At the r2SCAN+rVV10 level, the Ir2CsB2(110) surface (Fddd) shows a WF of 3.14 eV.

At the an optimally tuned hybrid (PBE-based, with a spin-orbit correction) level, CuMgSO4F (P-1) shows a calculated band gap indirectness (E_dir − Eg) from the optimally tuned hybrid of 0.13 eV.

According to r2SCAN, Hf2ZnN (Cmcm) has a net spin moment of 0.00 μ_B/atom.

According to HSE06, Sr3As2O6 (R-3c) has a calculated Eg of 4.59 eV.